GaAs (gallium arsenide), substitutional Pd impurity at the Ga site (Pd_{Ga}), charge -1 / HSE (remark: rough, as its electronic state depends on the k-points; rough, as an atom is too loosely held to be harmonic; the force constants are rough) / on-site force constant of Pd along the softest direction: 4.4 eV/Å² / intermediate principal on-site spring constant k_mid of palladium: 11.3 eV/Å² / largest eigenvalue of the on-site force-constant matrix of Pd: 12.2 eV/Å²